DFT results

Calculations on N on Se's site in GeAsSe (Pnna) with r²SCAN+rVV10 with HSE06 band edges yield a 0–0 transition energy for electron capture starting from charge state 0 of 1.51 eV, a Franck–Condon shift for electron capture at charge 0 of 0.28 eV, an average phonon energy for electron capture in charge state 0 of 30 meV, a lower bound on the electron–phonon coupling strength (Huang–Rhys S) for electron capture at defect charge 0 of 9.4, a classical electron capture barrier ΔE_b (initial charge 0) of 1.32 eV and a vertical emission energy for radiative electron capture by the 0 state of 1.22 eV.

With DFT (r2SCAN), we obtain for Rb2U2O7 (100) (P2_1/c, #14) (Rb termination above O) an E_surf of 0.42 J/m2.

Calculations on Ni on Zn's site in CdZn3O4 (Pmn21) (site 2a at 0 0.82 0.5, in the growth that favours it most) with r²SCAN with HSE06 band edges (remark: further charges may be stable) yield a formation energy for E_F in the middle of the band gap of 0.24 eV.

With DFT (r2SCAN), we obtain for monoclinic CoGe (010) (CoGe termination above CoGe) an E_surf of 1.78 J/m2.

With DFT (r2SCAN), we obtain for Mg on Al's site next to Zr on Al's site in α-Al2O3 (R-3c) a binding energy (> 0 is attractive) for Mg_Al⁻¹ + Zr_Al⁺¹ → (Mg_Al-Zr_Al)⁰ of 0.57 eV, a binding energy (> 0 is attractive) for Mg_Al⁻¹ + Zr_Al⁰ → (Mg_Al-Zr_Al)⁻¹ of 0.14 eV and a binding energy (> 0 is attractive) for Mg_Al⁻¹ + Zr_Al⁻¹ → (Mg_Al-Zr_Al)⁻² of -0.42 eV.

Calculations on chalcopyrite AgAlSe2 (101) (Se termination above Al, from the bulk band edges) with DFT (r2SCAN) yield an electron affinity (EA) of 4.27 eV.

With r²SCAN+rVV10, we obtain for a neutral vanadium monovacancy (v_V) in VSbS4 (C2/m, #12) (at the V-rich extreme) a ΔE_f of 5.05 eV.

Calculations on a random alloy of MnCrB (I4/mcm) with DFT (r2SCAN) yield a volume per atom of 9.3 A^3/atom.